Sr₄La₅In₅Ta₂O₂₄ in P1̄, #2, ion: Bi3+, site: La1
functional: r2SCAN with spin-orbit coupling, ΔSCF
Stokes shift energy of trivalent bismuth: 0.34 eV